Computed values

Mg2AsN3 in Cmc21 by derived from DFT (r2SCAN) -> r2SCAN mean-field band gap underlying one-shot GW 3.31 eV
Ba₆In₄NOF₂₅ in Pm, monoclinic, start: r²SCAN by derived from DFT (r2SCAN) -> r2SCAN mean-field band gap underlying one-shot GW 1.74 eV